First-principles data

Crystal; Space group; Case; Theory; Result
trigonal RbGaPH(11-20) surface; #156; 5.9 Å thin film; DFT-LDA; valence band maximum below the vacuum level 3.32 eV
triclinic SiGe3S4Se4; #1; -; rev-vdW-DF2; ΔH_mix relative to SiSSe (P21/c) and GeSSe (P21/c) 0.486 meV atom⁻¹
InAlSe2; R3m; (11-20) surface, 7.4 Å film; GGA-PBEsol; valence band maximum below the vacuum level 5.33 eV
Zr2TaS6; C2/m; sheet, 1 layer; vdW-DF-C09; calculated Eg 0.00 eV